Calculated properties

A sheet of Hf3S5Se was studied in r2SCAN, where its ionisation energy equals 6.58 eV.
A nanosheet of antimony trisulfide was studied in PBE0@PBE, where its ionisation energy equals 6.53 eV.
Within PBE, a sheet of ZrTiS2Se2 (+2% uniaxial strain along a shortest lattice vector, other dimensions held) (remark: doubtful) is found to have an ionisation energy of 5.55 eV.
A nanosheet of molybdenum trioxide was studied in PBE, where its ionisation energy equals 8.50 eV.
Within PBEsol, a nanosheet of MoWS4 is found to have an ionisation energy of 5.86 eV.
Within MS2, a sheet of TlGaSSe (remark: doubtful) is found to have an ionisation energy of 6.83 eV.
A nanosheet of gallium telluride (same cell size and shape as GaSe) was studied in LDA, where its ionisation energy equals 4.41 eV.
Within r2SCAN, a nanosheet of Ga2SeS (both in-plane lattice constants changed by +2%) (remark: doubtful) is found to have an ionisation energy of 6.34 eV.